Calculations on [Ru(CH₂N₄)(OH)(H₂O)₄]²⁺ in aqueous solution (octahedral, doublet, ligand bound by 1 ring N, protonated at ring N; ligand, in any protonation state: tetrazolate) with B3LYP-D4/C-PCM with 12 explicit outer waters yield a mean Ru–N_ring bond distance of 2.027 Å, a mean Ru–OH bond distance of 1.960 Å, an average ruthenium–water bond length of 2.077 Å, a H-bond count with outer waters (solute as donor) of 8 and a number of hydrogen bonds accepted from outer-sphere water molecules of 3.
With B3LYP-D4/C-PCM with 12 explicit outer waters, we obtain for aqueous [Ru(C3H4N2)2(H2O)4]³⁺ (octahedral, doublet, ligand bound by 2 ring N, protonated at ring N ×2; ligand, in any protonation state: imidazole) a mean Ru–N_ring bond distance of 2.016 Å, an average ruthenium–water bond length of 2.099 Å, a H-bond count with outer waters (solute as donor) of 9 and a number of hydrogen bonds accepted from outer-sphere water molecules of 2.